As measured, CsBF4 (Pnma) has a formation enthalpy of -3.261 eV/atom (298 K). Calculations on caesium tetrafluoroborate in P4/nmm with HSE06 yield a ΔE_f of -3.16 eV atom⁻¹.

Calculations on cubic perovskite CsF3Hg with PBE yield a ΔE_f of -1.98 eV atom⁻¹.